DFT results

We ran anisotropic Eliashberg theory in PBEsol on orthorhombic LiRh3 (#44) and found that its anisotropic Eliashberg T_c is 0.4 K.

We ran PBE, from the optical spectrum on tetragonal Ca3Cd2 (#127) (wavelength: 633, thickness: 10) and found that its intraband plasma frequency is 4.02 eV.

We ran r2SCAN on monoclinic Tl2Se3 (#15) and found that its magnetic moment is 0.00 μ_B/atom.

We ran r2SCAN on hexagonal Os2B (#194) and found that its cell volume per atom is 11.6 Å³ per atom.

When trigonal Lu2O2S (#164) is calculated with r2SCAN, the theoretical density is 8.87 g/cc and the energy above the convex hull of competing phases is -96 meV per atom. In experiments on it, the density is 9.02 g/cm³ (hexagonal).

We ran PBEsol, harmonic on orthorhombic Ta2Sn (#62) (element: Sn) and found that its Sn RMS thermal displacement per Cartesian direction at 298 K from PBEsol is 0.064 Å.

We ran r2SCAN on half-Heusler ZrPdBi and found that its cell volume per atom is 23.0 Å³ per atom.

When RbNaZnTe2 (Cmc21) is calculated with r2SCAN, of the electrons alone, the birefringence is 0.442 and the optical refractive index is 2.107.